First-principles data

[revPBE] CeIr2 in Fd-3m: magnetic moment = 0.00 μB per atom
[vdW-DF3-opt2] potassium blue bronze (K3Mo10O30): magnetic moment = 0.00 μB per atom